[r2SCAN] InGaSe2, Pb substituting for In in a sheet, 1 in 8 (remark: doubtful): ionization potential = 4.94 eV